DFT results

The (0 1 0) surface plane of orthorhombic Ti2Al intermetallic in Pnma, No. 62 (film thickness 9.0 Å) was studied in r2SCAN+D3(BJ), where its surface energy equals 2.45 J/m2.
The (100) surface of Sr2CuO2ClI in I4mm (5.9 Å film) was studied in r2SCAN meta-GGA, where its surface energy equals 0.93 J/m2.